Computed values

crystal & system & theory & remark & O 1s XPS peak position on a binding-energy scale zeroed at the adsorbate-free surface's vacuum level and calibrated with one measured line [eV] & O 1s binding energy shift relative to the substrate peak [eV] \\
\hline
non-crystalline SiO2 carrying 4.1 OH per nm² of surface & surface O atom (bonded to Si, and to N of the adsorbate; 0.4 Å below the adsorbate-free surface's top heavy atom) beside reacted NH (turned into NH2 (with H from the slab, on O)), at a coverage of 0.69/nm² & HSE06 ΔSCF on r2SCAN+rVV10 geometries & its lab check passed, but had no case like this; one small patch, and a learned potential made the glass; the surface is metastable, as it has a lower form; other products may be lower & 538.97 & 0.80 \\